With DFT (PBEsol), we obtain for LiHg2GaSe4 (I-4, No. 82) a formation energy of -0.55 eV per atom.

Calculations on SrNiAl2 (Cmcm) with HSE06 hybrid DFT yield a formation energy of -0.44 eV per atom.

With SCAN+rVV10, we obtain for ScVIr6 (P4/mmm) (remark: doubtful: it includes the strain energy of another functional's geometry) a formation energy of -0.66 eV per atom.

Calculations on WMo2O8 (C2/m, No. 12) with DFT-LDA (remark: doubtful: it includes the strain energy of another functional's geometry) yield a formation energy of -2.25 eV per atom.

With PET-OMat-S (machine-learned potential), we obtain for NiPdGe2 (P21/m) a formation energy of -0.28 eV per atom.

Calculations on In3GaTeSe3 (Pm, No. 6) (Pm order with 33% unlike pairs) with r2SCAN+D3(BJ) (remark: doubtful: it includes the strain energy of another functional's geometry) yield a formation energy of -0.57 eV per atom.

Calculations on MgZn2SeTe2 (Immm, No. 71) with r2SCAN meta-GGA yield a formation energy of -0.55 eV per atom.

With PET-OMat-S (machine-learned potential), we obtain for Sc2Ir4SnGe (P4/nmm, No. 129) a formation energy of -0.67 eV per atom.